F⁻-induced rupture of the Si–Si bond in the model SiGe cluster Si(OH)3-Si(SiH3)2GeH3 in water, 3 additional explicit water molecules, 1 M etchant, associative mechanism by ωB97M-V/SMD//B3LYP-D4 (remark: this method missed its lab check) -> in vacuo electronic energy contribution to the free energy of activation at 25 °C -134.0 kJ/mol, solvation contribution to the Gibbs free energy of activation (implicit solvent, 25 °C) 85.4 kJ/mol, zero-point component ΔE_ZPE of the Gibbs activation energy at 25 °C 19.0 kJ/mol, thermal enthalpy term in the activation free energy at 25 °C -6.5 kJ/mol, −TΔ‡S (25 °C) 72.7 kJ/mol
aqueous cleavage of the Ti-N bond of Ti(NH2)3-NHTi(NH2)3 (a cluster model of a nitrogen-rich nitride of Ti) by acid hydrolysis with H3O⁺, 3 additional explicit water molecules, 1 M etchant, hydrolysis by ωB97M-V/SMD//B3LYP-D4 (remark: this method missed its lab check; the metal has fewer neighbors than in many solids, so may react far more easily than its film; the metal may hold too few waters; ωB97M-V's barriers on metals are below measured ones; forms with a further bridge, which can be much lower, were left out) -> in vacuo electronic energy contribution to the free energy of activation at 25 °C 99.2 kJ/mol, solvation contribution to the Gibbs free energy of activation (implicit solvent, 25 °C) -48.7 kJ/mol, zero-point component ΔE_ZPE of the Gibbs activation energy at 25 °C -3.3 kJ/mol, −TΔ‡S (25 °C) 4.0 kJ/mol
the aqueous cleavage of the Ge-Si bond of GeH2-Si on an edge of a ten-atom cage cut from silicon and capped with H, as on a (100) face, with Si elsewhere (a cluster model of SiGe) by water, 3 further explicit waters, in pure water, direct path with no adduct by ωB97M-V/SMD//B3LYP-D4 (remark: this method missed its lab check; rough, as its top isn't a saddle; ωB97M-V's barriers for Ge and SiGe are far above those from measured etch rates) -> in vacuo electronic energy contribution to the free energy of activation at 25 °C 183.2 kJ/mol, solvation contribution to the Gibbs free energy of activation (implicit solvent, 25 °C) -53.7 kJ/mol, zero-point component ΔE_ZPE of the Gibbs activation energy at 25 °C 0.3 kJ/mol, thermal enthalpy term in the activation free energy at 25 °C 2.2 kJ/mol, −TΔ‡S (25 °C) 40.7 kJ/mol
OH⁻-mediated Ta–O bond scission in the Ta2O5 model cluster TaO(OH)2-OTaO(OH)2 in water, 3 additional explicit water molecules, 1 M etchant, hydrolysis by ωB97M-V/SMD//B3LYP-D4 (remark: this method missed its lab check; the metal has fewer neighbors than in many solids, so may react far more easily than its film; the metal may hold too few waters; ωB97M-V's barriers on metals are below measured ones; forms with a further bridge, which can be much lower, were left out) -> in vacuo electronic energy contribution to the free energy of activation at 25 °C 40.7 kJ/mol, solvation contribution to the Gibbs free energy of activation (implicit solvent, 25 °C) 10.5 kJ/mol, zero-point component ΔE_ZPE of the Gibbs activation energy at 25 °C -1.2 kJ/mol